Computed values

Within r²SCAN, tetragonal Cr4La11N20Th (No. 75) is found to have a formation energy of -1.42 eV/atom.

orthorhombic Co2NiPt3 (No. 65) was studied in r²SCAN, where its formation energy equals -0.14 eV/atom.

Within r²SCAN, tetragonal C3Ta3W4 (No. 139) is found to have a formation energy of -0.41 eV/atom.

MgAs2N4 (R-3) was studied in r²SCAN, where its formation energy equals -0.02 eV/atom.

Within r2SCAN+rVV10, orthorhombic ClGaHgS2 (No. 29) is found to have a formation energy of -0.74 eV/atom.

orthorhombic MnO4Sc2 (No. 63) was studied in r2SCAN+U, where its formation energy equals -3.31 eV/atom.

Within r²SCAN, orthorhombic Be3MgSe3Te (No. 31) is found to have a formation energy of -0.92 eV/atom.

Within r²SCAN, tetragonal As4In2MgSi (No. 121) is found to have a formation energy of -0.40 eV/atom.

Within r²SCAN, Nb6AlBi (I4/mmm) is found to have a formation energy of -0.10 eV/atom.

Within r2SCAN+U, Al3VO6 (C2) is found to have a formation energy of -3.15 eV/atom.

orthorhombic CaGa2Te4 (No. 66) was studied in r2SCAN+rVV10, where its formation energy equals -0.80 eV/atom.

orthorhombic vanadium pentoxide (V2O5) (No. 40) was studied in HSE, where its formation energy equals -2.35 eV/atom. When V2O5 (Pmmn) is measured, the formation enthalpy is -370.6 kcal/mol (298.15 K).

Within r²SCAN, orthorhombic N4Si2Th (No. 62) is found to have a formation energy of -0.99 eV/atom.

Li2BiTaO6 (P2/c) was studied in r2SCAN+rVV10, where its formation energy equals -2.16 eV/atom.

Within SCAN, monoclinic MoO4Zr (No. 14) is found to have a formation energy of -2.90 eV/atom.

Within r²SCAN, hexagonal B5SbSc3 (No. 187) is found to have a formation energy of -0.80 eV/atom.